DFT results

compound & symmetry & system & method & result \\
\hline
AlB2P2As & C2 & (100) surface plane, film thickness 15.4 Å & hybrid DFT (HSE06) & E_surf 1.30 J/m^2 \\
Au2SiTe4 & I-42m & (101) surface plane, film thickness 15.6 Å & vdW-DF3-opt2 & E_vac − E_F 5.13 eV \\